Simulation summary

Compound	Space group	Case	Theory	Remark	Result
Ti	P63/mmc	Ru migration by the interstitial mechanism	optB86b-vdW on r²SCAN geometries	the same calculation in r2SCAN missed its lab check	highest saddle-point energy relative to the substitutional solute 1.58 eV
the reaction cyclo[C(C(CH2)(CH3))CHCHC(CH3)(O)CHCH]* → cyclo[C(C(CH)(CH3))CHCHC(CH3)(O)CHCH]* + H* on Ru(10-11)	-	-	r²SCAN+rVV10//rev-vdW-DF2	not checked against measurements	reaction energy with each species adsorbed separately -0.34 eV